Calculated properties

Crystal & Symmetry & Case & Method & Remark & Result \\
\hline
Hf0.5Zr0.5O2 (polar orthorhombic Pca2₁) doped with Sc on 6.25% of the cation sublattice and charge-balanced by vacancies on 1.56% of O sites & - & (111) film at -2% biaxial strain, one quasi-random Hf15Zr15Sc2O63 cell, single domain, axis 1 the long one and 3 along the polarization as counted from fluorite & r2SCAN & not checked against measurements & piezoelectric charge constant d33,f of a clamped film, perpendicular to the film plane -2.83 pm/V \\
the reaction cyclo[C(CHC)CHCCHCHCH]* + O* → cyclo[C(CHC)CCCHCHCH]* + OH* on Ru(10-11) & - & - & harmonic transition-state theory on RPBE//rev-vdW-DF2 & the barrier may be too low, as DFT didn't follow the whole path & common logarithm of the rate constant of the forward reaction in s⁻¹ per site, at 200 °C and unit coverages -4.0; common logarithm of the rate constant of the forward reaction in s⁻¹ per site, at 300 °C and unit coverages -1.0; common logarithm of the rate constant of the forward reaction in s⁻¹ per site, at 400 °C and unit coverages 1.1; log10(k_rev/s⁻¹) at 300 °C, per site at unit coverages 2.4 \\
gaseous TiF4(OH2)⁻ & - & doublet, in loosely held pieces, anion of: aquatetrafluorotitanium & ωB97X-D3(BJ) & - & net Hirshfeld charge on the Ti atom 0.49 e; minimum Hirshfeld charge on a single F atom -0.35 e; maximum F partial atomic charge (Hirshfeld) -0.33 e; Hirshfeld N_α − N_β for the Ti atom 0.91; Hirshfeld spin population per F atom 0.02 \\
free pair of neutral cesium and bismuth atoms & - & lowest electronic state found, head-on collision, by centre-of-mass energy & scalar-relativistic CCSD(T) & not checked against measurements & r_min at 300 eV 1.074 Å; r_min at 1000 eV 0.801 Å; r_min at 3000 eV 0.585 Å \\
wurtzite GaN co-doped with Sr (12.5% of cation sites) and Zr (12.5% of cation sites) & - & stress-free, one quasi-random Ga36Sr6Zr6N48 cell & HSE06 & not checked against measurements & lattice parameter a 3.342 Å; unit-cell parameter c 5.320 Å \\
gaseous PH2(tBu) & - & name: (tert-butyl)phosphine & ωB97M-V without VV10//ωB97X-D3(BJ) & - & dipole moment μ 1.20 D \\
gas-phase reaction Sn(OH) → Sn + OH & - & - & CCSD(T)//PBE0-D3(BJ) & not checked against measurements; spin-orbit coupling is treated only roughly & BDE_298 342.0 kJ mol⁻¹ \\
adsorbed TiHF3 + adsorbed H → adsorbed TiF3 + adsorbed H2 on Al-terminated Al3Ti(110) & - & - & optB88-vdW//rev-vdW-DF2 & this method puts whole depositions too far uphill & reaction energy with each species adsorbed separately 0.75 eV \\
gas-phase dissociation TiMeCl2 → TiCl2 + CH3 & - & - & PBE0-D3(BJ)//ωB97X-D3(BJ) & not checked against measurements & bond dissociation energy at 0 K 2.47 eV \\
As2Se3 & C2/m & W on the As site, on the 4i site with 6 Se neighbours at a mean 2.68 Å & DD-RSH-CAM & spin-orbit coupling matters here, and is left out; less sure for a partly filled d or f shell; this method missed its lab check & E(1+/1−) - E_VBM 0.77 eV; E_CBM - E(1+/1−) 0.17 eV \\
the gas-phase reaction Al(CH3CH(CH2)CH3)F2 → Al(CH3CH(CH2)CH3)F + F & - & - & a collision-limit estimate on ωB97M(2)//PBE0-D3(BJ) with Lindemann falloff & not checked against measurements & log10(k_max / s⁻¹) at 300 °C in 100 Pa N2, with k_max an upper bound on the rate constant -42.4 \\
Cu(111) (clean surface) & - & inhibitor layer of benzotriazole (bound by benzotriazole → C6H4N3* + ½ H2), 1.48 nm² cell, 0.7 molecules per nm² & r²SCAN+rVV10 & - & fraction of surface area covered by the molecules' vdW spheres 0.16; largest pinhole diameter 9.7 Å; mean vertical distance from the surface to the molecules' topmost atoms 6.7 Å \\